DFT (PBEsol) run on AlSb, (111) in-plane biaxial strain of +4.5%, no out-of-plane cell relaxation finished: energy difference ΔE with respect to the unstrained lattice = 43.67 meV per atom, mean biaxial stress (tension positive) = 4.824 GPa